{"formula": "Bi4Se5S", "sg": "C2/m", "case": "temperature: 300", "xc": "PET-MAD, anharmonic (SCPH), on a structure that the potential relaxed and DFT didn't", "lowest static frequency in the superlattice at 300 K by SCPH in a learned potential [cm⁻¹]": 10, "static frequency of the softest mode that doubles the cell at 300 K by SCPH in a learned potential [cm⁻¹]": 15, "static frequency of the lowest optical mode at Γ, if it's polar, at 300 K by SCPH in a learned potential [cm⁻¹]": 22, "anharmonicity σ, with zero-point motion, at 300 K by SCPH in a learned potential": 0.36, "vibrational free energy at 300 K by SCPH in a learned potential [meV per atom]": -69.0, "temperature from which it is stable by SCPH in a learned potential [K]": 40}
{"formula": "Li2SrGeS4", "sg": "I-42m", "case": "temperature: 300", "xc": "PET-MAD, anharmonic (SCPH), on a structure that the potential relaxed and DFT didn't", "lowest static frequency in the superlattice at 300 K by SCPH in a learned potential [cm⁻¹]": 52, "static frequency of the softest mode that doubles the cell at 300 K by SCPH in a learned potential [cm⁻¹]": 66, "static frequency of the lowest optical mode at Γ, if it's polar, at 300 K by SCPH in a learned potential [cm⁻¹]": 104, "anharmonicity σ, with zero-point motion, at 300 K by SCPH in a learned potential": 0.23, "vibrational free energy at 300 K by SCPH in a learned potential [meV per atom]": 0.6, "temperature from which it is stable by SCPH in a learned potential [K]": 0.0}